{"compound": "Gd1 In1 Pd1", "space_group": "P31m", "system": "neutral indium monovacancy, 27-atom cell, from the pure elements", "method": "DFT-PBEsol", "E_f [eV]": 2.18}
{"compound": "Cs2 Sn1 Te4 Zn2", "space_group": "C2/m", "system": "(010) facet, 6.7 Å film", "method": "DFT-r2SCAN", "calculated smallest direct gap [eV]": 1.481}
{"compound": "Ca1 F6 Ti1", "space_group": "C2/m", "system": "(100) facet, 4.1 Å film", "method": "DFT-HSE06", "EA [eV]": 3.70}
{"compound": "Co1 Hf1 Rh1 Sc1", "space_group": "F-43m", "system": "(110) facet, 6.7 Å film", "method": "PBEsol+DMFT", "largest long-lived d-shell local moment in the paramagnetic state [Bohr magnetons]": 0.300, "max. d-shell μ_inst [Bohr magnetons]": 1.474, "quasi-particle mass in units of the bare band mass": 1.241}